Simulation summary

Au-Pd-In compound AuPd3In4 (No. 156), on the lattice of AuCu3In4
functional: vdW-DF-C09
electronic DOS in a window of about ±0.2 eV centered on the Fermi energy: 0.327 states/eV per atom